crystal; system; theory; remark; activation barrier for ferroelectric switching [meV per formula unit]; P_sp (half the switching charge along c) [μC/cm2]
HfO₂ in the polar orthorhombic Pca2_1 phase; film orientation (101), biaxial strain 0%, switching mode uniform, path via Pbcm with O through the cation planes; DFT (PBEsol); not checked against measurements; 175.6; 67.7